Σ77 (645)[11-2] symmetric tilt grain boundary in fcc Cu by r2SCAN => shortest copper-copper distance 2.33 Å